Calculated properties

compound & case & method & remark & result \\
\hline
SiBr$_{4}$ + Si$_{2}$H$_{6}$ → SiH$_{3}$SiBr$_{3}$ + SiH$_{3}$Br (silylation, gas phase) & - & PW6B95-D3(BJ)//ωB97X-D3(BJ) & not checked against measurements & activation enthalpy at 298 K (from separated reactants, singlet path) 227.9 kJ/mol \\
gas-phase addition of SiH$_{4}$ to MoO$_{2}$F$_{2}$ to form MoO(SiH$_{3}$)(OH)F$_{2}$ & - & CCSD(T)//ωB97X-D3(BJ) & not checked against measurements; its basis overbinds saddles with such heavy atoms, so the barrier is probably too low & activation enthalpy at 298 K (from separated reactants, singlet path) 165.3 kJ/mol \\
the gas-phase reaction As(NMe2)3 + H2O → As(NMe2)2(OH) + HNMe2 & - & PBE0-D3(BJ) & not checked against measurements; the barrier from the reactants' complex may be much higher & activation enthalpy at 298 K (one step, from separated reactants) 66.5 kJ/mol; activation entropy at 298 K and 1 bar (one step, from separated reactants) -157 J/(mol K) \\
H + SiCl$_{4}$ → HCl + SiCl$_{3}$ (abstraction, gas phase) & - & ωB97M-V//ωB97X-D3(BJ) & this method missed its lab check on activation energies & activation enthalpy at 298 K (from separated reactants, doublet path) 83.4 kJ/mol \\
the gas-phase silylation Hf(CH3O)4 + SiH4 → Hf(CH3O)3(SiH3) + CH3OH & - & ωB97M-V//ωB97X-D3(BJ) & not checked against measurements; the saddle lies below the separated products & activation enthalpy at 298 K (from separated reactants, singlet path) 149.6 kJ/mol \\
gas-phase reaction SiH3OCH(CH3)2 → CH3C(CH3)O + SiH4 & - & ωB97M(2)//PBE0-D3(BJ) & the same calculation in ωB97M-V missed its lab check on main-group barriers & activation enthalpy at 298 K (one step) 283.1 kJ/mol \\
RhCl(CO) + HCl → RhHCl$_{2}$(CO) (gas phase, oxidative addition) & - & r2SCAN-D4//ωB97X-D3(BJ) & the same calculation in ωB97M-V missed its lab check on activation energies & activation enthalpy at 298 K (from separated reactants, triplet path) 3.2 kJ/mol \\
gas-phase reaction Ta(NEtMe)5 + H2O → Ta(NEtMe)4(OH) + HNEtMe & - & ωB97M-V//PBE0-D3(BJ) & not checked against measurements; the reactants first form a complex; the barrier from the reactants' complex may be much higher & activation enthalpy at 298 K (one step, from separated reactants) -8.0 kJ/mol; Gibbs energy of activation at 298 K and 1 bar (one step, from separated reactants) 42 kJ/mol; Gibbs energy of activation at 500 K and 1 bar (one step, from separated reactants) 75 kJ/mol; Gibbs energy of activation at 700 K and 1 bar (one step, from separated reactants) 108 kJ/mol \\
gas-phase reaction Zn(C2H5)(dmap) → ZnH(C2H5) + CH3N(CH3)CH2C(CH3)O & dmap: 1-dimethylamino-2-propoxide & r2SCAN+rVV10//PBE0-D3(BJ) & the same calculation in ωB97M-V missed its lab check on main-group barriers; the saddle lies below the separated products & activation enthalpy at 298 K (one step) 129.0 kJ/mol \\
gas-phase reaction Si(CH3)3(OCH3) + Si(NH2)4 → Si(CH3)3(NHSi(NH2)3) + CH3OH & second reactant: a molecular model of an amino group; surface modeled: silicon nitride & r2SCAN-D4//ωB97X-D3(BJ) & not checked against measurements & activation enthalpy at 298 K (from separated reactants, singlet path) 126.0 kJ/mol \\
the gas-phase reaction MoO2Br2 + cyclo[OSiH2OSiH2] → MoO2(OSiH2OSiH2Br)Br & second reactant: a molecular model of a siloxane ring of two Si; surface modeled: silica & ωB97M-V//ωB97X-D3(BJ) & not checked against measurements & activation enthalpy at 298 K (from separated reactants, singlet path) -6.6 kJ/mol \\
protolytic elimination of HF from MoOF$_{4}$ + HI to form MoOF$_{3}$I in the gas phase & - & CCSD(T)//ωB97X-D3(BJ) & the same calculation in ωB97M-V missed its lab check on activation energies; part of the path wasn't followed, so the barrier may be higher; its basis overbinds saddles with such heavy atoms, so the barrier is probably too low & activation enthalpy at 298 K (from separated reactants, singlet path) 50.5 kJ/mol \\
gas-phase reaction Ti(NMe2)3(OMe) → TiH(NMe2)3 + HCHO & - & ωB97M-V//PBE0-D3(BJ) & not checked against measurements & activation enthalpy at 298 K (one step) 241.4 kJ/mol; Gibbs energy of activation at 298 K and 1 bar (one step) 250 kJ/mol; Gibbs energy of activation at 500 K and 1 bar (one step) 253 kJ/mol; Gibbs energy of activation at 700 K and 1 bar (one step) 256 kJ/mol \\
ligand redistribution WF$_{6}$(g) + SiH$_{2}$Cl$_{2}$(g) → WClF$_{5}$(g) + SiH$_{2}$ClF(g) & - & CCSD(T)//ωB97X-D3(BJ) & not checked against measurements; its basis overbinds saddles with such heavy atoms, so the barrier is probably too low & activation enthalpy at 298 K (from separated reactants, singlet path) 120.4 kJ/mol \\
the gas-phase reaction SnEt4 + HF → SnEt3F + C2H6 & - & PBE0-D3(BJ) & not checked against measurements; the barrier from the reactants' complex may be much higher & activation enthalpy at 298 K (one step, from separated reactants) 75.2 kJ/mol; activation entropy at 298 K and 1 bar (one step, from separated reactants) -140 J/(mol K) \\
the gas-phase reaction AlH2(NHMe) → AlH3 + HN=CH2 & - & ωB97M(2)//PBE0-D3(BJ) & not checked against measurements; the saddle lies below the separated products & activation enthalpy at 298 K (one step) 166.2 kJ/mol \\
gas-phase reaction Ru(EtCp)2 + Si(NH2)4 → Ru(NHSi(NH2)3)(EtCp) + EtCpH & second reactant: a molecular model of an amino group; surface modeled: silicon nitride; EtCpH: 1-ethylcyclopentadiene & PW6B95-D3(BJ)//ωB97X-D3(BJ) & not checked against measurements; the saddle lies below the separated products; another of the model's groups binds in the highest saddle, which may lie too low & activation enthalpy at 298 K (from separated reactants, singlet path) 196.0 kJ/mol \\
gas-phase addition of SiH$_{4}$ to WOF$_{4}$ to form WH(SiH$_{3}$O)F$_{4}$ & - & PW6B95-D3(BJ)//ωB97X-D3(BJ) & not checked against measurements & activation enthalpy at 298 K (from separated reactants, singlet path) 100.9 kJ/mol \\
gas-phase reaction Sb(OEt)3 → SbH(OEt)2 + MeCHO & - & CCSD(T)//PBE0-D3(BJ) & not checked against measurements & activation enthalpy at 298 K (one step) 182.7 kJ/mol \\
gas-phase reaction Sc(acac)3 → Sc(acac)2(CH3) + CH3C(O)CHCO & acac: acetylacetonate & optB88-vdW//ωB97M-V & the same calculation in ωB97M-V missed its lab check on main-group barriers; the saddle lies below the separated products; a bond opens before this saddle, over an unknown barrier & activation enthalpy at 298 K (one step) 283.0 kJ/mol \\
gas-phase reaction Bi(NMe2)3 + HF → BiF(NMe2)2 + HNMe2 & - & CCSD(T)//PBE0-D3(BJ) & not checked against measurements; the saddle lies below the separated products; the reactants first form a complex; the barrier from the reactants' complex may be much higher & activation enthalpy at 298 K (one step, from separated reactants) -57.1 kJ/mol \\
the gas-phase oxidative addition Ru(CO)4 + CH4 → RuH(CH3)(CO)4 & - & CCSD(T)//ωB97X-D3(BJ) & the same calculation in ωB97M-V missed its lab check on activation energies; its basis overbinds saddles with such heavy atoms, so the barrier is probably too low & activation enthalpy at 298 K (from separated reactants, singlet path) 51.6 kJ/mol \\
gas-phase reaction SiH2(NEt2)2 → Si(NEt2)2 + H2 & - & CCSD(T)//PBE0-D3(BJ) & the same calculation in ωB97M-V missed its lab check & activation enthalpy at 298 K (one step) 296.6 kJ/mol \\
gas-phase reaction Al(iPr-amd)(C2H5)2 → AlH(iPr-amd)(C2H5) + C2H4 & iPr-amd: N,N'-diisopropylacetamidinate & optB88-vdW//PBE0-D3(BJ) & the same calculation in ωB97M-V missed its lab check on main-group barriers & activation enthalpy at 298 K (one step) 191.2 kJ/mol \\